First-principles data

[rev-vdW-DF2] *CH2N → *HCN + *H on the N/Ti-terminated TiN(100) facet (remark: this method missed its lab check; the top lies below the separated reactants or products): barrier height from the adsorbed reactant to the transition state = 0.90 eV
[optB88-vdW//rev-vdW-DF2] Ti(CH3)2 on the Si-terminated (111) surface of C54-phase TiSi2 (remark: the same calculation in rev-vdW-DF2 missed its lab check): formation energy relative to Ti(s), CH4(g) and H2(g) = 0.48 eV
[ωB97M-V/C-PCM//B3LYP-D4] oxidation of the Ge–H bond in the SiGe cluster model GeH(SiH3)(OH)–H by HO2⁻ in water, alternative to the lowest reaction path found, via single-step oxidation, 3 extra explicit waters, c(etchant) = 1 mol/L (remark: this method missed its lab check; probably too high, as this functional overestimates saddles with a long O-O bond; ωB97M-V's barriers for Ge and SiGe are far above those from measured etch rates): Gibbs energy of activation at 25 °C taken as the largest increase from the reactants or any preceding minimum = 132.4 kJ/mol
[HSE06 on r2SCAN+rVV10 geometries] a bilayer of WSSe (Se-W-S from the bottom) on WSe2 in AbA BcB stacking, sites lettered from the bottom, anions in capitals, strained to a common lattice (remark: not checked against measurements): calculated E_gap = 1.86 eV
[PBE0-D3(BJ)//ωB97X-D3(BJ)] gas-phase dissociative electron attachment e⁻ + RhCp(CO)2 → Rh(CO)2 + Cp⁻ (remark: not checked against measurements): minimum energy thermochemically required for the reaction at 0 K = 1.96 eV
[LAK + Landauer transport] C interstitial at the asymmetric 70° (10 -6 -4 1)/(8 -6 -2 -9) grain boundary in hcp Ru, site ranked 49 of 94 by stability with a machine-learned interatomic potential (1 = most stable), 0.99 solute atoms/nm² (remark: the same calculation in r2SCAN missed its lab check on pure metals' clean boundaries): solute contribution to the specific grain boundary resistance = 0.043 fΩ m², RA product = 0.808 fΩ m², mean electron reflectivity seen from the (10 -6 -4 1) grain = 53.3 %, mean electron reflectivity seen from the (8 -6 -2 -9) grain = 58.9 %, Landauer–Büttiker conductance per unit area = 0.6940 ×10¹⁵ S/m²
[CCSD(T)//ωB97X-D3(BJ)] gas-phase dissociative ionization e⁻ + Te(vinyl) → Te⁺ + C2H3 + 2 e⁻ (remark: not checked against measurements): minimum energy thermochemically required for the reaction at 0 K = 11.45 eV
[PBEsol ΔSCF on r2SCAN geometries] cubic diamond (C), Mg_C-O_C complex, charge -2, atom: C with 3 C at 1.47 to 1.49 Å and 1 Mg at 1.85 Å, 1.8 Å from the defect (remark: such values missed their lab check): EB(C 1s) − EB(C 1s, perfect crystal) = -4.62 eV